r²SCAN predicts that AgAu5Ti2 (space group Cmmm) has an avg. distance from Ag to its 12 NNs of 2.891 Å.

HISS gives C4TaTiV2 (space group R3m) a density of electronic states g(E) within roughly 0.2 eV on either side of the Fermi level of 0.287 states/eV per atom.

mBEEF predicts that Pb3Se2Te2Zn (space group R3m) has a calculated energy gap of 0.25 eV.

HSE12s gives AgCuGeHgS3Te (space group P1) a CBM effective mass of 0.13 mₑ.